Calculations on 2H-PbI2 (P-3m1) (-0.75% biaxial strain in the (0001) plane) with r2SCAN+D3(BJ) yield a strain-induced change in total energy of 0.432 meV/atom and an average in-plane stress (σ_xx + σ_yy)/2 (tensile > 0) of -0.218 GPa. Calculations on Sn2SSe (P4/mmm) (+0.8% uniaxial strain along [100]) with DFT-PBEsol yield a frequency of the lowest Γ-point optical mode (negative values denote imaginary frequencies) of -63.19 cm-1. With PBE0, we obtain for As1 Mg1 O6 V1 (No. 8) a theoretical band-gap energy of 4.6 eV. With DFT-PBEsol, we obtain for sodium silicide (NaSi) (No. 15) (under biaxial strain of +2.4% in the (001) plane) a maximum first-shell Si–neighbour separation r_max of 2.478 Å and an out-of-plane strain normal to (001) of -1.910 %. Calculations on BaSrTi2O6 (Fm-3m) (-0.8% uniaxial strain along [001]) with PET-OMat-S (machine-learned potential) yield a strain-induced change in total energy of 0.637 meV/atom and a stress along the uniaxial loading direction (positive for tension) of -2.017 GPa. Calculations on LuAgSe2 (P212121) (+2.4% uniaxial strain along [100], other dimensions held) with PET-OMat-S (machine-learned potential) yield a strain-induced change in total energy of 3.123 meV/atom and a stress along the uniaxial loading direction (positive for tension) of 1.676 GPa. With DFT-r2SCAN, we obtain for Cs6Ni2O5 (C2/m) a largest single-site spin moment (m_max) of 1.410 Bohr magnetons. With DFT-PBE, we obtain for Al3 Ga1 O8 Zn2 (No. 8) (under uniaxial strain of -3% in the [001] direction) a lattice parameter a of 17.43 Å, a unit-cell parameter b of 3.176 Å, a cell length c of 5.240 Å, a density of 4.719 g/cc, an average distance from each atom to its closest neighbor of 1.905 Å and a shortest Ga–X distance (X in the first shell) of 1.824 Å. With SevenNet-l3i5 (machine-learned potential), we obtain for Al1 Sn3 (No. 187) (remark: doubtful: it relaxed to a cell whose proportions differ from the given one's by over 8%) a formation energy of 0.1 eV atom⁻¹. With DFT-PBE, we obtain for ordered Sc0.8In0.2N (No. 166) (under biaxial strain of +1.6% in the (0001) plane) a lattice parameter a of 3.282 Å, a cell length c of 38.99 Å, a density of 4.994 g/cc, an average distance from each atom to its closest neighbor of 2.287 Å, a shortest In–X distance (X in the first shell) of 2.346 Å and a maximum first-shell In–neighbour separation r_max of 2.346 Å. Calculations on Ca1 Li1 Pb1 (No. 187) with PET-OMat-S (machine-learned potential) (remark: without LO-TO splitting) yield a highest-frequency Γ mode without LO–TO splitting of 321 cm-1. With r2SCAN+D3(BJ), we obtain for WMoTe4 (P21/m) (-3.6% uniaxial strain along [010]) a maximum first-shell Mo–neighbour separation r_max of 2.877 Å and an average transverse strain of 1.468 %. With DFT-PBE, we obtain for Au2GaAl3 (Pmmm) (at 6 GPa) an average volume per atom of 18 Å3/atom. Calculations on Cd1 Hg1 Se1 Te1 (No. 160) with PET-OMAD-S (machine-learned potential) yield a formation energy of -0.3 eV atom⁻¹. With GFN1-xTB (tight binding), we obtain for rutile TiO2 (P42/mnm) (+3% uniaxial strain along [110]) a strain-induced change in total energy of 5.721 meV/atom and a stress along the uniaxial loading direction (positive for tension) of 6.397 GPa. Calculations on PbZrO3 (P4mm) with DFT (LDA) (remark: doubtful: it includes the strain energy of another functional's geometry) yield a formation energy of -2.8 eV atom⁻¹.